Calculated properties

| Compound | Symmetry | Functional | Remark | Formation energy [eV/atom] |
|---|---|---|---|---|
| Al2 Ta3 Ti3 | R32, no. 155 | PBEsol | - | -0.17 |
| antiperovskite Ni₃CdC | - | PBE | doubtful: it includes the strain energy of another functional's geometry | 0.00 |